Task: estimate the ωB97X-D3(BJ) result for the gas-phase oxidative addition of N₂H₄ to the cyclooctadiene complex Pt(CH₃)₂(cod), yielding Pt(CH₃)₂(NH₂)₂(cod) (cod: 1,5-cyclooctadiene) (remark: spin-contaminated).
Answer: ΔS‡ (298 K, 1 bar, singlet path, vs. separated reactants) -159.0 J/(mol K) and ZPE(TS) − ΣZPE(isolated reactants) for the singlet path -5.7 kJ/mol

Q: What does ωB97X-D3(BJ) give for the gas-phase reaction B(CH₃)₂(OH) + H₂O → B(CH₃)(OH)₂ + CH₄?
A: The ΔS‡ (298 K, 1 bar, singlet path, vs. separated reactants) is -156.8 J/(mol K) and the ZPE(TS) − ΣZPE(isolated reactants) for the singlet path is 0.2 kJ/mol.